## otherwise H-covered Si(110), reaction Si3H8(g) → Si2H5* + SiH3* (dissociative adsorption) at two top atoms that surface each other across a trough (bare Si and bare Si), 1.25 nm² cell
HSE06-D3(BJ)//r2SCAN+rVV10 results
remark: not checked against measurements
adsorption energy of the reactant before it reacts (negative values mean binding): -0.62 eV
ΔE_rxn from the separated reactants to the product: -2.82 eV

## SiO2(0001) (α-quartz, 9.7 geminal SiOH/nm²), etch step (*O)2SiF(OH) + HF(g) → (*O)2SiF2 + H2O(g) (HF replacing OH), periodic slab with a lateral area of 1.44 nm²
HSE06-D3(BJ)//r2SCAN+rVV10 results
remark: not checked against measurements
ΔE_ads prior to reaction (< 0 when bound): -0.53 eV
net energy change from isolated reactants to isolated products: 0.12 eV
energy of the adsorbed products relative to the separated reactants: -0.12 eV
desorption energy of the gas-phase product: 0.24 eV